Calculated properties

B2 RhAl in Pm-3m, at 12 GPa
functional: r²SCAN
lattice parameter along the a axis: 2.929 Å
density: 8.585 g cm⁻³
average nearest-neighbor distance: 2.536 Å
shortest center-to-vertex distance in the Rh coordination polyhedron: 2.536 Å
d_max from Rh to its first coordination shell: 2.536 Å
relative volume variation: -4.848 %
expt.: RhAl (B2, Pm-3m) at ambient pressure: a = 2.981 Å; RhAl (Pm-3m) at ambient pressure: density 8.1 g/cm³ (X-ray)